crystal; symmetry; theory; result
SrY2Ag2Al7; R-3m, rhombohedral; r2SCAN; "bare Drude plasma energy 3.94 eV; lowest principal unscreened plasma frequency 3.41 eV; energy of the lowest plasmon mode 13.59 eV; fraction of incident sunlight absorbed by an opaque specimen 41 %; daylight transmission at 10 nm thickness 18 %; width of the hyperbolic frequency range 0.00 eV"
Zr2Cu2Zn15; R-3m, rhombohedral; r2SCAN; "bare Drude plasma energy 4.01 eV; lowest principal unscreened plasma frequency 3.96 eV; energy of the lowest plasmon mode 13.56 eV; fraction of incident sunlight absorbed by an opaque specimen 41 %; daylight transmission at 10 nm thickness 24 %; width of the hyperbolic frequency range 0.00 eV"
Ti3Pt7; C2/m; r2SCAN; "bare Drude plasma energy 2.26 eV; lowest principal unscreened plasma frequency 1.43 eV; fraction of incident sunlight absorbed by an opaque specimen 41 %; daylight transmission at 10 nm thickness 11 %; width of the hyperbolic frequency range 0.00 eV; mean ε2 over 800–2500 nm (interband only, no Drude term) 41"
La6Ru2RhAu; R3, rhombohedral; r2SCAN; "bare Drude plasma energy 2.24 eV; lowest principal unscreened plasma frequency 2.12 eV; energy of the lowest plasmon mode 10.78 eV; fraction of incident sunlight absorbed by an opaque specimen 44 %; daylight transmission at 10 nm thickness 23 %; width of the hyperbolic frequency range 0.00 eV"
AgAl2; P3m1; r2SCAN; "bare Drude plasma energy 6.40 eV; lowest principal unscreened plasma frequency 5.72 eV; energy of the lowest plasmon mode 14.51 eV; quasi-static Q_LSPR (−ε_1/ε_2) at 633 nm 1.2; fraction of incident sunlight absorbed by an opaque specimen 18 %; daylight transmission at 10 nm thickness 14 %"
LaRuAl4Si2; P4/mmm, tetragonal; r2SCAN; "bare Drude plasma energy 3.59 eV; lowest principal unscreened plasma frequency 2.72 eV; energy of the lowest plasmon mode 15.69 eV; quasi-static Q_LSPR (−ε_1/ε_2) at 633 nm 0.01; fraction of incident sunlight absorbed by an opaque specimen 42 %; daylight transmission at 10 nm thickness 23 %"
Co2NiRh; Pmma, orthorhombic; r2SCAN; "bare Drude plasma energy 6.00 eV; lowest principal unscreened plasma frequency 5.77 eV; quasi-static Q_LSPR (−ε_1/ε_2) at 633 nm 0.47; fraction of incident sunlight absorbed by an opaque specimen 28 %; daylight transmission at 10 nm thickness 16 %; width of the hyperbolic frequency range 0.00 eV"
Ti3Ir4Al; Pmma, orthorhombic; r2SCAN; "bare Drude plasma energy 3.63 eV; lowest principal unscreened plasma frequency 2.24 eV; energy of the lowest plasmon mode 17.85 eV; fraction of incident sunlight absorbed by an opaque specimen 44 %; daylight transmission at 10 nm thickness 17 %; width of the hyperbolic frequency range 0.00 eV"
MoFe3; Fm-3m, cubic; r2SCAN; "bare Drude plasma energy 4.50 eV; energy of the lowest plasmon mode 16.12 eV; fraction of incident sunlight absorbed by an opaque specimen 39 %; daylight transmission at 10 nm thickness 15 %; mean ε2 over 800–2500 nm (interband only, no Drude term) 45"
Hf3Ir2Si3; Cmcm, orthorhombic; r2SCAN; "bare Drude plasma energy 3.38 eV; lowest principal unscreened plasma frequency 3.30 eV; energy of the lowest plasmon mode 20.74 eV; fraction of incident sunlight absorbed by an opaque specimen 51 %; daylight transmission at 10 nm thickness 27 %; width of the hyperbolic frequency range 0.00 eV"
ZrSnPo; P4/nmm; r2SCAN+rVV10; "bare Drude plasma energy 2.47 eV; lowest principal unscreened plasma frequency 0.91 eV; fraction of incident sunlight absorbed by an opaque specimen 51 %; daylight transmission at 10 nm thickness 20 %; mean ε2 over 800–2500 nm (interband only, no Drude term) 13"
Pt6Zn5Al; Immm, orthorhombic; r2SCAN; "bare Drude plasma energy 7.10 eV; lowest principal unscreened plasma frequency 5.95 eV; energy of the lowest plasmon mode 16.46 eV; quasi-static Q_LSPR (−ε_1/ε_2) at 633 nm 0.42; fraction of incident sunlight absorbed by an opaque specimen 35 %; daylight transmission at 10 nm thickness 33 %"
ScNb5Mo6; Immm, orthorhombic; r2SCAN; "bare Drude plasma energy 5.90 eV; lowest principal unscreened plasma frequency 5.42 eV; energy of the lowest plasmon mode 10.88 eV; quasi-static Q_LSPR (−ε_1/ε_2) at 633 nm 0.21; fraction of incident sunlight absorbed by an opaque specimen 31 %; daylight transmission at 10 nm thickness 22 %"
RhPd2Bi; P4/mmm, tetragonal; r2SCAN; "bare Drude plasma energy 2.64 eV; lowest principal unscreened plasma frequency 2.54 eV; energy of the lowest plasmon mode 19.12 eV; fraction of incident sunlight absorbed by an opaque specimen 37 %; daylight transmission at 10 nm thickness 13 %; width of the hyperbolic frequency range 0.00 eV"
Pd12CuZn3; P4/mmm, tetragonal; r2SCAN; "bare Drude plasma energy 5.55 eV; lowest principal unscreened plasma frequency 5.36 eV; quasi-static Q_LSPR (−ε_1/ε_2) at 633 nm 0.60; fraction of incident sunlight absorbed by an opaque specimen 29 %; daylight transmission at 10 nm thickness 25 %; width of the hyperbolic frequency range 0.00 eV"
Ta2Fe3Ir; P63/mmc; r2SCAN; "bare Drude plasma energy 2.30 eV; energy of the lowest plasmon mode 20.93 eV; quasi-static Q_LSPR (−ε_1/ε_2) at 633 nm 0.02; fraction of incident sunlight absorbed by an opaque specimen 37 %; daylight transmission at 10 nm thickness 17 %; width of the hyperbolic frequency range 0.00 eV"
Rh2InGe; Pmmn; r2SCAN; "bare Drude plasma energy 4.76 eV; lowest principal unscreened plasma frequency 3.68 eV; energy of the lowest plasmon mode 17.14 eV; quasi-static Q_LSPR (−ε_1/ε_2) at 633 nm 0.09; fraction of incident sunlight absorbed by an opaque specimen 43 %; daylight transmission at 10 nm thickness 31 %"
La2Pd3AgAl4; P-4m2, tetragonal; r2SCAN; "bare Drude plasma energy 4.32 eV; lowest principal unscreened plasma frequency 3.11 eV; energy of the lowest plasmon mode 12.43 eV; quasi-static Q_LSPR (−ε_1/ε_2) at 633 nm 0.79; fraction of incident sunlight absorbed by an opaque specimen 34 %; daylight transmission at 10 nm thickness 37 %"
CaTaIr2; P4/mmm, tetragonal; r2SCAN; "bare Drude plasma energy 3.93 eV; lowest principal unscreened plasma frequency 3.68 eV; energy of the lowest plasmon mode 12.17 eV; fraction of incident sunlight absorbed by an opaque specimen 47 %; daylight transmission at 10 nm thickness 25 %; width of the hyperbolic frequency range 0.00 eV"
HfPd6Ga; P4/mmm; r2SCAN; "bare Drude plasma energy 3.68 eV; lowest principal unscreened plasma frequency 3.42 eV; fraction of incident sunlight absorbed by an opaque specimen 43 %; daylight transmission at 10 nm thickness 13 %; width of the hyperbolic frequency range 0.00 eV; mean ε2 over 800–2500 nm (interband only, no Drude term) 24"
YAg3Zn; P21/m, monoclinic; r2SCAN; "bare Drude plasma energy 3.41 eV; lowest principal unscreened plasma frequency 2.97 eV; energy of the lowest plasmon mode 9.46 eV; quasi-static Q_LSPR (−ε_1/ε_2) at 633 nm 1.1; fraction of incident sunlight absorbed by an opaque specimen 27 %; daylight transmission at 10 nm thickness 29 %"
Mg3RhPd; Cmcm, orthorhombic; r2SCAN; "bare Drude plasma energy 5.00 eV; lowest principal unscreened plasma frequency 4.84 eV; energy of the lowest plasmon mode 7.70 eV; quasi-static Q_LSPR (−ε_1/ε_2) at 633 nm 0.54; fraction of incident sunlight absorbed by an opaque specimen 35 %; daylight transmission at 10 nm thickness 32 %"
ZrVCr; Imma, orthorhombic; r2SCAN; "bare Drude plasma energy 3.04 eV; energy of the lowest plasmon mode 9.55 eV; quasi-static Q_LSPR (−ε_1/ε_2) at 633 nm 0.26; fraction of incident sunlight absorbed by an opaque specimen 38 %; daylight transmission at 10 nm thickness 18 %; mean ε2 over 800–2500 nm (interband only, no Drude term) 46"
Pd2CuZn6; P6/mmm, hexagonal; r2SCAN; "bare Drude plasma energy 7.19 eV; lowest principal unscreened plasma frequency 5.94 eV; energy of the lowest plasmon mode 13.56 eV; quasi-static Q_LSPR (−ε_1/ε_2) at 633 nm 0.99; fraction of incident sunlight absorbed by an opaque specimen 30 %; daylight transmission at 10 nm thickness 38 %"
In3Se; Cmmm; r2SCAN+rVV10; "bare Drude plasma energy 5.64 eV; lowest principal unscreened plasma frequency 5.41 eV; energy of the lowest plasmon mode 12.65 eV; quasi-static Q_LSPR (−ε_1/ε_2) at 633 nm 0.35; fraction of incident sunlight absorbed by an opaque specimen 36 %; daylight transmission at 10 nm thickness 26 %"
La2RhCu3Ge4; P-4m2, tetragonal; r2SCAN; "bare Drude plasma energy 4.06 eV; lowest principal unscreened plasma frequency 3.34 eV; energy of the lowest plasmon mode 14.86 eV; quasi-static Q_LSPR (−ε_1/ε_2) at 633 nm 0.08; fraction of incident sunlight absorbed by an opaque specimen 41 %; daylight transmission at 10 nm thickness 27 %"
La2Pd3Ga4Ge; P-4m2, tetragonal; r2SCAN; "bare Drude plasma energy 4.07 eV; lowest principal unscreened plasma frequency 2.46 eV; energy of the lowest plasmon mode 12.96 eV; quasi-static Q_LSPR (−ε_1/ε_2) at 633 nm 0.37; fraction of incident sunlight absorbed by an opaque specimen 38 %; daylight transmission at 10 nm thickness 28 %"
PdGeTe; Pca21, orthorhombic; r2SCAN; "bare Drude plasma energy 1.64 eV; lowest principal unscreened plasma frequency 1.53 eV; energy of the lowest plasmon mode 17.66 eV; fraction of incident sunlight absorbed by an opaque specimen 42 %; daylight transmission at 10 nm thickness 15 %; width of the hyperbolic frequency range 0.00 eV"
Pd2Au3Zn4; C2/m; r2SCAN; "bare Drude plasma energy 7.35 eV; lowest principal unscreened plasma frequency 6.37 eV; quasi-static Q_LSPR (−ε_1/ε_2) at 633 nm 1.5; fraction of incident sunlight absorbed by an opaque specimen 26 %; daylight transmission at 10 nm thickness 43 %; width of the hyperbolic frequency range 0.00 eV"
TaPdZn2; P4/mmm, tetragonal; r2SCAN; "bare Drude plasma energy 5.39 eV; lowest principal unscreened plasma frequency 5.27 eV; energy of the lowest plasmon mode 17.03 eV; quasi-static Q_LSPR (−ε_1/ε_2) at 633 nm 0.44; fraction of incident sunlight absorbed by an opaque specimen 39 %; daylight transmission at 10 nm thickness 35 %"
MgIrCuAl; F-43m, cubic; r2SCAN; "bare Drude plasma energy 7.19 eV; energy of the lowest plasmon mode 17.90 eV; quasi-static Q_LSPR (−ε_1/ε_2) at 633 nm 1.1; fraction of incident sunlight absorbed by an opaque specimen 28 %; daylight transmission at 10 nm thickness 44 %; mean ε2 over 800–2500 nm (interband only, no Drude term) 32"
Cu2ScTe3; P21/m, monoclinic; r2SCAN+rVV10; "bare Drude plasma energy 2.49 eV; lowest principal unscreened plasma frequency 1.38 eV; energy of the lowest plasmon mode 16.04 eV; fraction of incident sunlight absorbed by an opaque specimen 67 %; daylight transmission at 10 nm thickness 53 %; width of the hyperbolic frequency range 0.03 eV"